DFT results

short-circuited ZrB2(0001)/Hf0.5Zr0.5O2(001)/ZrB2(0001) capacitor with a polar Pca2_1 film and Zr-terminated electrodes, 8 cation planes thick, ordered alloy, AlB2-type ZrB2 strained to fit the film, abrupt single-domain model, polarization counted from cubic fluorite, polarized from bottom to top, with one O moved from the film's outermost layer into the electrode at the top interface, one per 79 Å², neutral cell, planes counted from the interface that the polarization points away from / r2SCAN+rVV10 (remark: not checked against measurements; the moved atom left the layer that it was put in; the film became distorted at an interface) / density of states at the Fermi level in cation plane 1: 0.084 per eV per cation / density of states at the Fermi level in cation plane 2: 0.0063 per eV per cation / density of states at the Fermi level in cation plane 3: 0.00053 per eV per cation / density of states at the Fermi level in cation plane 4: 0.00024 per eV per cation / density of states at the Fermi level in cation plane 5: 0.0011 per eV per cation / density of states at the Fermi level in cation plane 6: 0.013 per eV per cation
short-circuited IrO2(100)/Hf0.5Zr0.5O2(001)/IrO2(100) capacitor with a polar Pca2_1 film and O-terminated electrodes, 8 cation planes thick, ordered alloy, rutile IrO2 strained to fit the film, abrupt single-domain model, polarization counted from cubic fluorite, with 1/2 O added for each outermost cation at its top interface, polarized toward the top interface, planes counted from the interface that the polarization points away from / r2SCAN+rVV10 (remark: not checked against measurements; an electrode reconstructed) / density of states at the Fermi level in cation plane 1: 0.059 per eV per cation / density of states at the Fermi level in cation plane 2: 0.0044 per eV per cation / density of states at the Fermi level in cation plane 3: 0.00057 per eV per cation / density of states at the Fermi level in cation plane 4: 5.8e-05 per eV per cation / density of states at the Fermi level in cation plane 5: 9.8e-05 per eV per cation / density of states at the Fermi level in cation plane 6: 0.00086 per eV per cation
shorted metal-ferroelectric-metal structure of Pca2_1 ZrO2(111) with Ru(0001) as top and bottom electrodes, 6 cation planes thick, hcp Ru strained to fit the film, abrupt single-domain model, polarization counted from cubic fluorite, polarized from bottom to top, with one O vacancy just under cation plane 6 from the bottom (by its place in the cubic fluorite), on a site that is fourfold in the bulk, one per 46 Å², neutral cell, planes counted from the interface that the polarization points away from / r2SCAN+rVV10 (remark: not checked against measurements) / density of states at the Fermi level in cation plane 1: 0.091 per eV per cation / density of states at the Fermi level in cation plane 2: 0.0051 per eV per cation / density of states at the Fermi level in cation plane 3: 0.00034 per eV per cation / density of states at the Fermi level in cation plane 4: 0.00049 per eV per cation / density of states at the Fermi level in cation plane 5: 0.0089 per eV per cation / density of states at the Fermi level in cation plane 6: 0.14 per eV per cation
short-circuited Pt(111)/wurtzite Al0.67Sc0.33N(0001)/Pt(111) capacitor, 8 cation planes thick, ordered alloy with zigzag chains of the rarer cation, fcc Pt strained to fit the film, abrupt single-domain model, with Hf in place of all the outermost cations at its top interface, polarized away from the top interface, planes counted from the interface that the polarization points away from / r2SCAN+rVV10 (remark: not checked against measurements) / density of states at the Fermi level in cation plane 1: 0.041 per eV per cation / density of states at the Fermi level in cation plane 2: 0.00087 per eV per cation / density of states at the Fermi level in cation plane 3: 0.00020 per eV per cation / density of states at the Fermi level in cation plane 4: 7.5e-05 per eV per cation / density of states at the Fermi level in cation plane 5: 0.00046 per eV per cation / density of states at the Fermi level in cation plane 6: 0.00098 per eV per cation